r2SCAN+rVV10 gives Ba2CaI6 (space group P21/c) a mean atomic volume of 42 Å³/atom. r2SCAN gives V3Mn4Al (space group Pmmm, No. 47) (NM calculation) a mean atomic volume of 12 Å³/atom. r2SCAN predicts that Ba3La4O9 (space group R3, No. 146) has a shear elastic modulus of 31 GPa and an E-modulus of 84 GPa. r2SCAN gives double perovskite NaLa2TaO6 a ΔE_f of -3.4 eV atom⁻¹. r2SCAN predicts that Ge3P4 (space group P-43m, No. 215) has a mean atomic volume of 20 Å³/atom. AFQMC on cohesion (against r2SCAN) predicts that gamma-Ca3(PO4)2 has a change in cohesive energy on going from DFT to auxiliary-field QMC of -0.08 eV atom⁻¹. PBEsol gives the (013) facet of MnCoCuGe2 (space group Pmma, No. 51) a surface energy σ of 1.8 J m⁻². HSE06 predicts that AgMg2InTe4 (space group I-42m) has a computed band gap of 2.1 eV.